Computed values

Task: estimate the DFT-r2SCAN result for MnFeGa (Pnma, no. 62).
Answer: ΔEf -0.16 eV/atom

Task: estimate the DFT-r2SCAN result for Cu2ZnSiTeS3 (P1, no. 1).
Answer: total (electronic + ionic) dielectric constant 10.1